Computed values

compound  symmetry  case  functional  phonon-limited resistivity at 300 K [μΩ cm]
hexagonal Ti4GaAlN2  P-6m2, #187  -  PBEsol  21.3
rhombohedral CaCu2Sn  R-3m, #166  -  PBEsol  18.6
Sn3Te  P4/mmm  -  PBEsol  17.6
B19 CdAu  Pmma  on the lattice of ZrAu  PBEsol  8.1
ZrNi2Si2  I4/mmm  +1.5% uniaxial strain along [001]  PBEsol  12.3
TaWMoAs3  R3  on the lattice of TaWMoP3  r2SCAN  14.3
hexagonal Nb4SiC2Sb  P-6m2, #187  -  r2SCAN  40.2
Sc2N  P63mc  -  r2SCAN  40.4